According to LDA, Ruddlesden-Popper Sr5Ti4O13 ((001) film at -1% biaxial strain, space group Ccce, the ideal Ruddlesden-Popper cell's axes a ≤ b) (remark: the same calculation in r2SCAN+rVV10 missed its lab check; r2SCAN+rVV10 missed a lab check of how strain shifts anatase's soft mode) has a frequency of the soft mode polarized along a of 122 cm-1, a b-axis soft-mode frequency of 122 cm-1, a frequency of the c-polarised soft phonon of 190 cm-1, a soft-mode dielectric strength normalised to the sum over all polar phonons (E ∥ a) of 0.13, a soft-mode share of the b-axis lattice permittivity of 0.13 and a fractional soft-mode contribution to ε_ion along c of 0.22.

According to r2SCAN+rVV10, TiO2 in the anatase structure ((100) thin film, 0% in-plane biaxial strain, I41/amd, in the ideal anatase cell setting) (remark: this method missed its lab check; r2SCAN+rVV10 missed a lab check of how strain shifts anatase's soft mode) has a frequency of the soft mode polarized along a of 240 cm-1, a b-axis soft-mode frequency of 239 cm-1, a frequency of the c-polarised soft phonon of 340 cm-1, a soft-mode dielectric strength normalised to the sum over all polar phonons (E ∥ a) of 0.82, a soft-mode share of the b-axis lattice permittivity of 0.82 and a fractional soft-mode contribution to ε_ion along c of 1.